DFT results

- Sn on In's site with added F near the interface of amorphous HfO2 on amorphous In2O3, 0.3 Å into the amorphous In2O3 from interface 1: TASK (remark: one site in one model; a metastable level in HSE06; the glass itself may hold the carrier; includes a wider rearrangement of the stack; involves a charge at which the stack's own anions bond to each other; the same calculation in HSE06 missed its lab check) transition level above valence band of amorphous In2O3 (+2/+1) 0.54 eV